## Al3AsN2 [Imm2, no. 44], neutral arsenic on the nitrogen site, supercell size: 30 atoms, reference: pure elements
GGA-PBE results
E_f: 3.01 eV

## ClLi [Immm, no. 71], neutral chlorine monovacancy, +1.6% biaxial (110) strain, 32-atom supercell, Cl-rich conditions
GGA-PBEsol results
E_f: 4.63 eV

## C6Si5Sn [P3m1, no. 156], neutral carbon on the silicon site (site 3 of 5), supercell size: 48 atoms, reference: pure elements
LDA results
remark: doubtful: it includes the strain energy of another functional's geometry
E_f: 4.58 eV

## GeMgN2 [P3m1, no. 156], neutral germanium on the magnesium site, supercell size: 36 atoms, reference: pure elements
GGA-PBEsol results
E_f: 2.00 eV

## AlGa2InO6 [R3, no. 146], neutral aluminum on the gallium site (site 1 of 2), supercell size: 40 atoms, reference: pure elements
BLYP results
remark: doubtful: it includes the strain energy of another functional's geometry
E_f: -3.79 eV

## MoS3TeW [P3m1, no. 156], neutral sulfur monovacancy (site 1 of 3), supercell size: 24 atoms, reference: pure elements
r²SCAN results
remark: doubtful: it includes the strain energy of another functional's geometry
E_f: 3.21 eV

## BiS2Tl [R-3m, no. 166], neutral bismuth monovacancy, (0001) biaxial strain ε = +1.5%, 28-atom cell, relative to the pure elements
PET-OMat-S (machine-learned potential) results
E_f: 3.26 eV

## Ga3P2As [Cm], neutral Ga vacancy (site 4 of 6), 36-atom cell, from the pure elements
PET-OMat-S (machine-learned potential) results
E_f: 3.50 eV